Calculated properties

At the HSE06 on r2SCAN geometries level, an ordered substitutional alloy with Ga occupying 1/16 of the Si sites in Si (space group Fd-3m) (Si15Ga (F-43m), uncharged cell, pure shear stress on (111) along [11-2], other stresses zero) (remark: on a coarse k-mesh that may miss the band edges) shows a HOMO–LUMO gap at the maximum r2SCAN stress (zero if the dopant introduces carriers) of 0.00 eV.
According to HSE06, the Σ83 (119)[1-10] symmetric tilt grain boundary in diamond-cubic Ge (remark: from thin grains and few k-points, so it can be tenths of an eV off; a lower structure may exist; may depend on the cell's size) has a calculated band gap of 0.79 eV, a highest occupied eigenvalue relative to the bulk VBM of -0.26 eV and a lowest unoccupied level minus the bulk CBM of -0.18 eV.
At the r2SCAN level, the [010](201) symmetrical tilt boundary in rutile-type TiO2 (remark: from thin grains and few k-points, so it can be tenths of an eV off; the two grains' band edges are offset, which narrows the gap; may depend on the cell's size) shows a calculated band gap of 1.76 eV.
According to r2SCAN, SiC (space group P6_3mc) (4H phase, isotropic tensile stress) (remark: on a k-mesh that may miss the band edges) has a calculated bandgap under an average linear strain of 10% of 2.35 eV, a calculated bandgap under an average linear strain of 12% of 2.27 eV, a calculated bandgap under an average linear strain of 14% of 2.16 eV, a calculated bandgap under an average linear strain of 16% of 1.59 eV and a calculated bandgap under an average linear strain of 18% of 1.04 eV.
According to r2SCAN, BN (space group F-43m) (under uniaxial tension along [100], all other stress components relaxed) (remark: past the first instability in r2SCAN; on a coarse k-mesh that may miss the band edges) has an energy gap Eg at the strain of maximum r2SCAN stress of 0.75 eV.
According to r2SCAN, BaTiO3 (space group P4mm) (tetragonal perovskite structure, in tension along [100], other stresses relaxed) (remark: in r2SCAN the structure is unstable, or nearly so, even before it's strained; on a k-mesh that may miss the band edges) has a calculated bandgap under a tensile strain of 12.5% of 1.98 eV, a calculated bandgap under a tensile strain of 15% of 1.92 eV, a calculated bandgap under a tensile strain of 17.5% of 1.86 eV, a calculated bandgap under a tensile strain of 20% of 1.80 eV, a calculated bandgap under a tensile strain of 22.5% of 1.74 eV and a calculated bandgap under a tensile strain of 25% of 1.69 eV.
According to HSE06 on r2SCAN geometries, LiNbO3 (space group R3c) (structure type LiNbO3, shear plane (11-20), shear direction [1-100], other σij = 0) (remark: on a coarse k-mesh that may miss the band edges) has an energy gap Eg at the strain of maximum r2SCAN stress of 4.60 eV.
According to r2SCAN, an ordered alloy with Be on 1 of 8 Al sites in AlN (space group P63mc) (wurtzite structure, neutral Al7BeN8 cell of symmetry P3m1, in tension along [0001], other stresses relaxed) (remark: on a k-mesh that may miss the band edges) has a calculated bandgap between the highest occupied and lowest unoccupied states when strained 0% in tension (zero if the guest species contributes free carriers) of 0.00 eV, a calculated bandgap between the highest occupied and lowest unoccupied states when strained 1% in tension (zero if the guest species contributes free carriers) of 0.00 eV, a calculated bandgap between the highest occupied and lowest unoccupied states when strained 2.5% in tension (zero if the guest species contributes free carriers) of 0.00 eV, a calculated bandgap between the highest occupied and lowest unoccupied states when strained 5% in tension (zero if the guest species contributes free carriers) of 0.00 eV, a calculated bandgap between the highest occupied and lowest unoccupied states when strained 7.5% in tension (zero if the guest species contributes free carriers) of 0.00 eV and a calculated bandgap between the highest occupied and lowest unoccupied states when strained 8.8% in tension (zero if the guest species contributes free carriers) of 0.00 eV.